Computed values

We ran DFT (PBEsol) on silver replacing bismuth in Zr6BiSb in Pm-3, #200 (substituted fraction x = 1/4) and found that its N(E) within ~0.4 eV of EF is 1.263 states/eV per atom. We ran DFT-LDA on CsRbAu2O2 in Immm (remark: doubtful: it includes the strain energy of another functional's geometry) and found that its formation energy per atom is -0.9 eV/atom. When La6RuNi4Al3Sn in P-6m2 is calculated with r2SCAN meta-GGA, the N(E) within ~0.4 eV of EF is 0.786 states/eV per atom. When the (100) surface of Cu2GeSTe2 in Imm2 (6.2 Å film) is calculated with r2SCAN meta-GGA, the N(E) within ~0.2 eV of EF is 0.376 states/eV per atom.